Simulation summary

Q: What does r²SCAN give for an O atom (bonded to 4 In; 3.64 Å from the defect) at interstitial H (charge -1; as a hydroxyl; nearest metals Zn at 2.4 Å, In at 2.6 Å, In at 2.9 Å, In at 3.0 Å and In at 3.0 Å) in non-crystalline In-Zn oxide of metal composition In:Zn = 5:1 (remark: not checked against measurements; a learned potential made the glass; the structure isn't a minimum in HSE06; it may ionize in a larger cell; metals trap two of the electrons, and in HSE06 such forms are almost never as stable as charge +1; includes a lasting rearrangement of the glass; without the cell's charged background, about 0.2 eV higher per unit of positive charge; with the core hole its sign may differ)?
A: The initial-state O 1s core-level binding energy shift relative to the O average in the defect-free film is -0.04 eV and the defect-induced initial-state shift in the O 1s binding energy of the same atom is 0.16 eV.